Calculations on an O atom (bonded to 2 In, 1 Ga and 1 Zn; 2.67 Å from the defect) at interstitial H (charge -1; as H on metal; nearest metals Zn at 1.7 Å, Zn at 1.8 Å, In at 2.2 Å, Zn at 2.5 Å and In at 3.2 Å) in InGaZnO<sub>4</sub> in the amorphous state with LAK on r2SCAN geometries (remark: such values missed their lab check; a learned potential made the glass; usually not the lowest form at this charge) yield a ¹⁷O quadrupolar coupling constant C_Q of 1.60 MHz.